{"compound": "rhombohedral GaAl₂Ge₂As₃", "space_group": "R3m", "system": "(112̄0) facet", "method": "RPBE", "RPBE adsorption energy of N [eV]": 0.79}
{"compound": "Y2Hf3Te2", "space_group": "I4/mmm", "method": "r²SCAN", "shear modulus [GPa]": 40, "Young's modulus of elasticity [GPa]": 103}
{"compound": "trirutile LiTaWO₆", "method": "r²SCAN", "calculated density [g/cc]": 7.65, "decomposition energy ΔEd (compound minus competing phases) [meV atom⁻¹]": -6, "cohesive energy Ec [eV atom⁻¹]": 6.51}
{"compound": "monoclinic SrAuO₂", "space_group": "C2/m", "system": "hydrogen interstitial defect", "method": "derived from the study of a defect (r2SCAN, against HSE06's band edges), and from the study of self-trapping (r2SCAN, with the carrier's self-interaction removed)", "hole-to-proton replacement energy [eV]": -0.67}
{"compound": "monoclinic K₄Zn₂OS₃", "space_group": "Cm", "method": "r²SCAN", "calculated density [g/cc]": 2.80, "decomposition energy ΔEd (compound minus competing phases) [meV atom⁻¹]": 46, "cohesive energy Ec [eV atom⁻¹]": 3.11}
{"compound": "Rh2Hg5As4", "space_group": "P4/mnc", "method": "r2SCAN+rVV10", "atomic volume [Å^3/atom]": 20.9}
{"compound": "orthorhombic LaMnTi₂O₆", "space_group": "Pmn2₁", "method": "r²SCAN", "net magnetic moment μ [μB/atom]": 0.10}
{"compound": "rhombohedral Ba₂Be₂HfO₆", "space_group": "R3̄m", "method": "HSE", "calculated E_gap [eV]": 6.31}
{"compound": "orthorhombic Al₂Te₂Se", "space_group": "Cmc2₁", "system": "zinc-for-aluminum substitution", "method": "r2SCAN+rVV10, against HSE06's band edges", "ionisation energy of the Zn acceptor (EA − E_VBM) [eV]": 0.35, "trap depth of the deepest defect level, relative to the nearest band edge [eV]": 0.35}
{"compound": "InBF4", "space_group": "Pnma", "method": "r²SCAN", "calculated minimum direct energy gap [eV]": 4.69}
{"compound": "rhombohedral Fe₇Rh₆", "space_group": "R3̄", "method": "r²SCAN", "calculated density [g/cc]": 9.71, "decomposition energy ΔEd (compound minus competing phases) [meV atom⁻¹]": 178, "cohesive energy Ec [eV atom⁻¹]": 5.07, "total DOS at the Fermi energy [per eV per atom]": 0.91}
{"compound": "monoclinic ordered MgSn₀.₅Ge₀.₅P₂", "space_group": "Pc", "method": "r2SCAN+rVV10", "shear modulus [GPa]": 31, "Young's modulus of elasticity [GPa]": 81}
{"compound": "orthorhombic Y₃Ni₄", "space_group": "Cmcm", "method": "r²SCAN", "enthalpy of formation [eV atom⁻¹]": -0.35}
{"compound": "monoclinic Y₂Th₄SnSe₁₂", "space_group": "Pm", "method": "r2SCAN+rVV10", "net magnetic moment μ [μB/atom]": 0.00}
{"compound": "PbS", "space_group": "P-6m2", "experiment": "PbS (cubic, Fm-3m): density 7.5 g/cm³ (299 K)", "method": "rev-vdW-DF2", "calculated density [g/cc]": 7.45}
{"compound": "tetragonal GaZrSe", "space_group": "P4/nmm", "method": "r²SCAN", "enthalpy of formation [eV atom⁻¹]": -1.08}
{"compound": "rhombohedral Sn₃Sb₂Te₃", "space_group": "R3m", "method": "r2SCAN+rVV10", "layer exfoliation energy [meV/Å^2]": 34.5, "E_exf (no vdW term) [meV/Å^2]": 17.9}
{"compound": "tetragonal LaVO₄", "space_group": "I4₁/a", "system": "(118) facet", "method": "r2SCAN+rVV10", "remark": "perhaps lowered by a distortion", "surface energy [J/m²]": 1.02}
{"compound": "trigonal Co₂NiPt₃", "space_group": "P3̄m1", "system": "(0001) facet, slab: large", "method": "r²SCAN", "O adsorption energy (r2SCAN) [eV]": 1.72}
{"compound": "tetragonal Ca₂Ni₈CSb₄", "space_group": "I4̄2m", "system": "nonmagnetic calculation", "method": "r²SCAN", "enthalpy of formation [eV atom⁻¹]": -0.20}
{"compound": "BiTe2", "space_group": "P-3m1", "system": "(0001) surface", "method": "r²SCAN", "electron work function [eV]": 5.22}
{"compound": "trigonal CsNaAgSb", "space_group": "P3̄m1", "method": "r2SCAN+rVV10", "calculated E_gap [eV]": 0.00}
{"compound": "monoclinic ScNb₂O₆", "space_group": "P2₁/c", "method": "r²SCAN", "calculated density [g/cc]": 5.08, "decomposition energy ΔEd (compound minus competing phases) [meV atom⁻¹]": 46, "cohesive energy Ec [eV atom⁻¹]": 6.90, "total DOS at the Fermi energy [per eV per atom]": 0.33}
{"compound": "tetragonal Tl₄WO₅", "space_group": "I4", "method": "HSE", "calculated E_gap [eV]": 2.60}
{"compound": "rhombohedral TmHfN₂", "space_group": "R3̄m", "method": "r²SCAN", "bulk elastic modulus [GPa]": 236}
{"compound": "trigonal Fe₂Ga", "space_group": "P3̄m1", "method": "r²SCAN", "bulk elastic modulus [GPa]": 159}
{"compound": "orthorhombic Mg₃(BO₃)₂", "space_group": "Pnnm", "method": "r2SCAN+rVV10", "enthalpy of formation [eV atom⁻¹]": -2.94}
{"compound": "Sm2CdPdO6", "space_group": "P21/c", "method": "the study of doping limits (r2SCAN, against HSE06's band edges)", "p-type Fermi-level pinning energy above the valence-band maximum [eV]": 1.11, "EC − EF at the n-type doping limit [eV]": 0.92, "lower of the two doping limits, each measured into the gap from its band edge [eV]": 0.92}
{"compound": "monoclinic Mg₃AlTe₄", "space_group": "P2/m", "method": "r²SCAN", "calculated density [g/cc]": 3.75, "decomposition energy ΔEd (compound minus competing phases) [meV atom⁻¹]": 68, "cohesive energy Ec [eV atom⁻¹]": 3.07}
{"compound": "GeSb2S4", "space_group": "R-3m", "method": "HSE", "calculated minimum direct energy gap [eV]": 0.79, "calculated SOC-corrected band gap [eV]": 0.72}
{"compound": "SnTe", "space_group": "P63/mmc", "system": "(0001) surface", "method": "r2SCAN+rVV10", "surface energy [J/m²]": 0.39}
{"compound": "SrCa2Al2N4", "space_group": "Cc", "method": "r²SCAN", "ion-clamped dielectric constant (r²SCAN)": 5.10}